Calculated properties

compound & symmetry & functional & result \\
\hline
Y$_2$SiP & Cmcm & r2SCAN meta-GGA & magnetic moment per atom 0.00 μ_B/atom \\
V$_4$Ru$_5$Zn & P4/mmm & r2SCAN meta-GGA & rigidity modulus 110 GPa; Young's modulus E 286 GPa \\